Simulation summary

| compound | space group | theory | remark | share of the crystal's semilocal gap that the face keeps [%] |
|---|---|---|---|---|
| pyrochlore Y2Ge2O7 | Fd-3m | derived from a search for surface states (r2SCAN) | may differ on a face or cut of like energy; a learned potential puts a cut that couldn't be used 0.30 J/m² lower | 72 |
| BaPbB2O6 | #148 | derived from a search for surface states (r2SCAN) | may differ on a face or cut of like energy | 71 |
| clinopyroxene magnesium metagermanate | #15 | derived from a search for surface states (r2SCAN) | may differ on a face or cut of like energy | 97 |
| Mg2HgZnSe4 (magnesium mercury zinc selenide) | #121 | derived from a search for surface states (r2SCAN) | may differ on a face or cut of like energy | 98 |
| Sr3Nd4O9 (strontium neodymium oxide) | #9 | derived from a search for surface states (r2SCAN) | 4f levels left out | 49 |
| Ba2ZnN2 (barium zinc nitride) | #139 | derived from a search for surface states (r2SCAN) | - | 75 |
| BaSnAs2O8 | #12 | derived from a search for surface states (r2SCAN) | may differ on a face or cut of like energy | 84 |
| orthorhombic silver indium disulfide | - | derived from a search for surface states (r2SCAN) | may differ on a face or cut of like energy | 100 |
| Sr5Ge2N6 | #15 | derived from a search for surface states (r2SCAN) | - | 82 |
| AgZn2InTe4 (silver zinc indium telluride) | #121 | derived from a search for surface states (r2SCAN+rVV10) | may differ on a face or cut of like energy | 96 |
| ZnHfN2 | P3m1 | derived from a search for surface states (r2SCAN) | - | 91 |
| Al8SbAs7 | F-43m | derived from a search for surface states (r2SCAN) | - | 81 |
| Al2BeSiN4 | #121 | derived from a search for surface states (r2SCAN) | may differ on a face or cut of like energy | 78 |
| CaTi2SnO6 | Amm2 | derived from a search for surface states (r2SCAN) | may differ on a face or cut of like energy | 100 |
| Be2GeSiN4 | #7 | derived from a search for surface states (r2SCAN) | may differ on a face or cut of like energy | 57 |
| SrBi2O6 (strontium bismuth oxide) | #162 | derived from a search for surface states (r2SCAN) | may differ on a face or cut of like energy | 92 |
| CdZn4Se5 | R3m | derived from a search for surface states (r2SCAN+rVV10) | may differ on a face or cut of like energy | 100 |
| PtSnS (platinum tin sulfide) | #198 | derived from a search for surface states (r2SCAN) | - | 76 |
| Tl2CdSnTe4 (thallium cadmium tin telluride) | #121 | derived from a search for surface states (r2SCAN) | may differ on a face or cut of like energy; a narrow gap among heavy atoms, without spin-orbit coupling | 100 |
| ringwoodite (dimagnesium silicate) | - | derived from a search for surface states (r2SCAN) | - | 63 |
| BaCu2SnSe4 (barium copper tin selenide) | #40 | derived from a search for surface states (r2SCAN) | may differ on a face or cut of like energy | 0.00 |
| Bi3O4Cl | C2/c | derived from a search for surface states (r2SCAN) | - | 98 |
| LuInO3 (lutetium indium oxide) | #185 | derived from a search for surface states (r2SCAN) | - | 98 |
| NaCl-type barium monosulfide | - | derived from a search for surface states (r2SCAN+rVV10) | - | 93 |